Calculated properties

La2Rh4AuAs3 (space group P-4m2), neutral Rh vacancy (site 2 of 3), 30-atom cell, from the pure elements by PET-MAD-S 1.6 (machine-learned potential) → defect formation energy 1.25 eV